Simulation summary

CrRh2 (Cmcm) by hybrid DFT (HSE06) (remark: doubtful: it includes the strain energy of another functional's geometry) → heat of formation 0.30 eV per atom
Y6Rh5Cu (Cmmm) by N12 (remark: doubtful: it includes the strain energy of another functional's geometry) → heat of formation -0.69 eV per atom
RaS2 (C2/c) by optB86b-vdW (remark: doubtful: it includes the strain energy of another functional's geometry) → heat of formation -1.55 eV per atom
Tl8S2TeSe (P-1) by r2SCAN-L (remark: doubtful: it includes the strain energy of another functional's geometry) → heat of formation -0.39 eV per atom
AgCd2AlS4 (I-42m) by PET-OMat-S (machine-learned potential) → heat of formation -0.71 eV per atom
CuCd2GaTe4 (I-42m) by DFT (r2SCAN) → heat of formation -0.43 eV per atom
Mg2Pb3Se3TeS (Imm2) by PET-OMat-S (machine-learned potential) → heat of formation -0.71 eV per atom
Sc6Pb2S (P-3m1) by AM05 (remark: doubtful: it includes the strain energy of another functional's geometry) → heat of formation -0.65 eV per atom
CaCuAl (I4/mmm) by MS0 (remark: doubtful: it includes the strain energy of another functional's geometry) → heat of formation -0.26 eV per atom
Ti2TaSi6 (C222) by WC (remark: doubtful: it includes the strain energy of another functional's geometry) → heat of formation -0.61 eV per atom
Ti6W3Co2Ni (Cmmm) by vdW-DF2 (remark: doubtful: a missing or small moment may come from starting with too little spin, or none) → heat of formation -0.22 eV per atom
Sc4Hf5ZrCo4 (P1) by PET-OMat-S (machine-learned potential) → heat of formation -0.25 eV per atom